According to r2SCAN meta-GGA, a neutral V_N center in La₃B₂N₅ (P2₁/c, monoclinic) (in the nitrogen-rich limit, 4e position at fractional coordinates 0.05, 0.24, 0.88) has an unrelaxed formation energy E_f of 3.60 eV.
According to r2SCAN meta-GGA, a neutral Ge vacancy in Ni2Ge (P63/mmc) (Ge-rich) (remark: Another defect let the crystal relax to a form that is 8 meV per atom lower, so the crystal may be unstable, though in a metal so small a gain may come from the sampling of k-points) has an unrelaxed formation energy E_f of 2.12 eV and a ΔM_net of 0.0 μ_B.
At the r2SCAN meta-GGA level, a neutral V_Y center in BiY₃O₇ (P1̄, triclinic) (2i site at (0.27, 0.48, 0.39), Y-rich conditions) shows an unrelaxed formation energy E_f of 15.73 eV and a ΔM_net of 1 μ_B.
At the r2SCAN meta-GGA level, a neutral V_Cu center in CuNi₄Mg (F4̄3m, cubic) (at the Cu-rich extreme) (remark: ends as Ni on Cu's site beside a vacancy of Ni) shows an unrelaxed formation energy E_f of 1.39 eV and a ΔM_net of 1.5 μ_B.
At the r2SCAN+U+rVV10 level, a neutral v_C center in C₃H₉F₆N₃O₂V₂ (P222₁, orthorhombic) (2c site (0, 0.2, 0.25), under C-rich conditions) shows an unrelaxed formation energy E_f of 7.94 eV and a ΔM_net of 0.0 μ_B.
At the r2SCAN meta-GGA level, a neutral Rb vacancy in RbZn4(BO3)3 (P2/c) (Rb-rich) shows an unrelaxed formation energy E_f of 5.44 eV and a ΔM_net of 0.9 μ_B.
According to r2SCAN meta-GGA, a neutral V_Zr center in NiZr₄P (P4/mcc, tetragonal) (at the Zr-rich extreme) has an unrelaxed formation energy E_f of 3.51 eV and a ΔM_net of 0.0 μ_B.
At the r2SCAN meta-GGA level, a neutral V_F center in Zr₂AgBaF₁₁ (I4₁/a, tetragonal) (Wyckoff site 16f, x = 0.07, y = 0.04, z = 0.17, F-rich chemical potential) shows an unrelaxed formation energy E_f of 6.17 eV and a ΔM_net of 1 μ_B.
According to r2SCAN meta-GGA, a neutral Ir vacancy in IrGa3 (P42/mnm) (Ir-rich) (remark: Another defect let the crystal relax to a form that is 6 meV per atom lower, so the crystal is unstable at 0 K, and these numbers are for the undistorted form) has an unrelaxed formation energy E_f of 3.33 eV.
At the r2SCAN meta-GGA level, a neutral Pd vacancy in Sr2PdO3 (Immm) (Pd-rich) shows an unrelaxed formation energy E_f of 3.15 eV.
According to r2SCAN meta-GGA, a neutral V_Ag center in ZnAgF₃ (R3̄, rhombohedral) (at the Ag-rich extreme) has an unrelaxed formation energy E_f of 1.72 eV and a ΔM_net of 1 μ_B.
According to r2SCAN meta-GGA, a neutral Co vacancy in Co3N (P6322) (Co-rich) has an unrelaxed formation energy E_f of 0.73 eV and a ΔM_net of 1.7 μ_B.